Simulation summary

* clean (110) surface of tungsten, S atom (bonded to 4 W of the surface) of reacted H2S (split into S (on W) and 2 × H (on W)), coverage 0.88 per nm²: r2SCAN+rVV10 (remark: other products may be lower) shortest S(adsorbate)–W(surface) bond length 2.40 Å, length of the longest bond from sulfur to surface tungsten 2.95 Å, height above the topmost non-hydrogen atom of the adsorbate-free surface 1.7 Å